Computed values

monoclinic (P21/c) ZrO2 with Tb on 18.8% of the cation sites and compensating vacancies on 4.69% of the O sites, stress-free, one quasi-random Zr26Tb6O61 cell by r2SCAN+rVV10 -> orientationally averaged static dielectric constant, clamped cell 19.0, lowest principal static dielectric constant at constant strain 16.7, ε_2^S (static, ε_1^S ≤ ε_2^S ≤ ε_3^S, principal values) 19.6, highest principal static k value at fixed strain 20.6
substitutional Mg at the Hf site in an amorphous HfO2 stack between TiN(001) electrodes, 2.4 Å from the outermost atomic plane of the electrode at interface 1, coordinated by 1 N and 5 O, 8.6×10¹³ cm⁻² by DFT (r2SCAN) (remark: one site in one model; not checked against measurements) -> E_f(E_F = E_F,electrode) relative to hcp Mg and hcp Hf 0.60 eV
HCOOH adsorbed on bare monoclinic HfO2(001), coverage 0.95 per nm², reacted: split into CHO2 (on Hf) and H (on O), 1 O-H bond opened by HSE06-D3//r2SCAN+rVV10 (remark: the surface is metastable, as it has a lower form; other products may be lower) -> reactive adsorption energy relative to the gas-phase molecule (negative = exothermic) -3.39 eV
GaP(001)-(2×2), H-covered, neutral O atom on P's site, one H atom per surface dimer, 1.18 nm² supercell by RPBE//r2SCAN+rVV10 (remark: r2SCAN+rVV10 missed its lab check; includes a rearrangement of the surface; the dopant has lost some of that site's bonds) -> segregation energy from the ninth atomic layer to the top atomic layer (a covered site) (negative if favourable) -1.17 eV, segregation energy from the ninth atomic layer to the top atomic layer (a threefold site next to one anion) (negative if favourable) -0.69 eV, segregation energy E(atomic layer 5) − E(atomic layer 9) -0.27 eV
F diffusion along the Σ5 (310)[001] symmetric tilt grain boundary in fcc Rh by RPBE (remark: the same calculation in r2SCAN missed its lab check) -> activation energy for diffusion along [001] (including any defect formation energy) 1.40 eV, activation energy for diffusion along [1-30] (including any defect formation energy) 0.93 eV, change in diffusion activation energy from bulk to boundary (direction of lowest activation energy) -1.39 eV, Q_gb − Q_v + E_seg (minimum over directions, E_seg < 0 for segregation) -2.71 eV
gaseous P(OMe)3, name: trimethoxyphosphine by binary-encounter-Bethe (BEB) theory on G0W0 levels//ωB97X-D3(BJ) (remark: this method missed its lab check) -> σ_max (total electron-impact ionization) 17.4 Å²
As vacancy near the pseudomorphic Al0.25Ga0.75As/GaAs(001) interface, 5.0 Å into Al0.25Ga0.75As from interface no. 1, site having 1 Al and 3 Ga atoms as bonding partners by hybrid DFT (HSE06) (remark: one site in one model; a metastable level; this method missed its lab check) -> optical (vertical) defect level for charge +3 → +2, referenced to the valence band edge of GaAs 0.39 eV, E(q = +2, geometry of q = +3) − E(q = +2, relaxed geometry) 0.35 eV, ΔQ (+3/+2) 4.8 amu^½ Å
bilayer of SnSSe (Se-Sn-S from the bottom) on SnSSe (S-Sn-Se from the bottom) in AbC BcA stacking, anion positions in capital letters, lowest atomic plane first by r2SCAN+rVV10 (remark: not checked against measurements) -> stacking energy relative to AbC AbC 11.16 meV per unit cell, interlayer gap Δz between the interfacial atomic planes 3.259 Å, rigid-layer shear (C) mode frequency 13.9 cm-1, wavenumber of the rigid-layer breathing mode 27.8 cm-1